Simulation summary

- clean Ge(100)-p(2×2) surface with asymmetric dimers, C atom (bonded to 2 C and O) of intact adsorbed hexafluoroacetylacetone (enol), surface concentration Γ = 0.78 nm⁻²: HSE06 ΔSCF on r2SCAN+rVV10 geometries (remark: not checked against measurements; less sure, as electrons probably drifted into a level that the hole pulls down) core-level C 1s binding-energy shift (relative to C bonded to O and 2 C in gaseous Hhfac, 1.23, 1.43 and 1.54 Å from its heavy neighbours) -3.73 eV
- pristine monoclinic HfO$_2$(001), C atom (in C6H15O3Si; bonded to 2 H, O and C; C-O 1.49 Å, C-C 1.50 Å) of reacted Si(OEt)4 (split into C6H15O3Si (on Hf and O) and C2H5O (on Hf)), surface concentration Γ = 0.95 nm⁻²: r2SCAN ΔSCF on r2SCAN+rVV10 geometries (remark: not checked against measurements; the surface is metastable, as it has a lower form; other products may be lower) core-level C 1s binding-energy shift (relative to C bonded to 2 H, O and C in gaseous Si(OEt)4) 0.93 eV, initial-state part of the C 1s shift (relative to C bonded to 2 H, O and C in gaseous Si(OEt)4) 2.30 eV, final-state (screening) part of the C 1s shift (relative to C bonded to 2 H, O and C in gaseous Si(OEt)4) -1.37 eV